DFT results

Formula & Symmetry & experiment & Functional & Remark & Calculated band gap [eV] \\
\hline
Fr$_{2}$NaTlI$_{6}$ & Fm$\bar{3}$m & - & HSE & - & 0.64 \\
Ca3NCl3 & P21/m & - & HSE & - & 3.76 \\
UPdSi & Pnma & - & r²SCAN & - & 0.00 \\
Sr$_{5}$Cr$_{5}$O$_{14}$ & R$\bar{3}$m & - & HSE & - & 0.00 \\
NaTlIBr & R3m & - & HSE & - & 3.38 \\
FeIn$_{2}$TeO$_{8}$ & Cmmm & - & HSE & - & 0.89 \\
IrClF$_{4}$ & P2$_{1}$ & - & HSE & - & 1.53 \\
Sr$_{2}$NiZn$_{7}$ & P$\bar{4}$m2 & - & r²SCAN & - & 0.00 \\
YAg$_{3}$Sc$_{2}$Te$_{6}$ & C2/m & - & HSE & - & 1.18 \\
Y$_{3}$Mg$_{4}$Pd$_{4}$ & Immm & - & r²SCAN & - & 0.00 \\
C$_{16}$H$_{16}$Se$_{4}$ & P2$_{1}$/c & - & r²SCAN+rVV10 & - & 2.31 \\
C$_{10}$H$_{8}$CaCuO$_{11}$ & C2/c & - & HSE & - & 4.02 \\
MgTe & Fm$\bar{3}$m & MgTe (phase not stated): band gap = 3.6 eV & r²SCAN+rVV10 & - & 0.98 \\
La3PuO7 & Cmcm & - & HSE & - & 2.96 \\
Ag6ZnSn & P-1 & - & r²SCAN & - & 0.00 \\
Ag2CuFeF7 & C2/c & - & r²SCAN+U & - & 1.36 \\
Sr$_{2}$Pd$_{6}$Ge & P$\bar{3}$m1 & - & HSE & - & 0.00 \\
cesium zinc uranium selenide (CsZnUSe3) & Cmcm & - & HSE & - & 1.34 \\
Cs$_{4}$Sb$_{2}$S$_{5}$ & Cm & - & HSE & - & 3.10 \\
KTlGeF$_{6}$ & P312 & - & HSE & - & 6.32 \\
Sc$_{3}$AsS$_{2}$ & Immm & - & HSE & - & 0.00 \\
ErHBrCl & P$\bar{3}$m1 & - & HSE & 4f levels left out & 5.02 \\
CoMn$_{2}$TiO$_{6}$ & R3 & - & HSE & - & 1.73 \\
Bi$_{2}$MnSe$_{4}$ & Fd$\bar{3}$m & - & HSE & - & 1.78 \\
CsCuAmSe3 & Cmcm & - & HSE & - & 0.00 \\
BaYbCu$_{2}$P$_{2}$ & P$\bar{3}$m1 & - & HSE & - & 0.00 \\
ScRh6Ir & P4/mmm & - & HSE & - & 0.00 \\
SrMg$_{2}$MnN$_{4}$ & Pmn2$_{1}$ & - & HSE & - & 1.28 \\
Na$_{5}$H$_{7}$Se$_{4}$O$_{18}$ & P$\bar{1}$ & - & HSE & - & 5.72 \\
Mg$_{2}$CdSnCl$_{8}$ & P2/m & - & HSE & - & 3.74 \\
C$_{6}$H$_{4}$IN$_{3}$ & Cmce & - & r²SCAN+rVV10 & - & 2.67 \\
AgZnSn & C2/m & - & r²SCAN & - & 0.00 \\